Computed values

At the optB88-vdW//rev-vdW-DF2 level, the reaction C2H2* → CHC* + H* on Ru(10-15) (remark: the same calculation in rev-vdW-DF2 missed its lab check) shows an activation barrier from the adsorbed reactant of 0.16 eV and an energy of the transition state relative to the gas-phase reactant of -2.93 eV.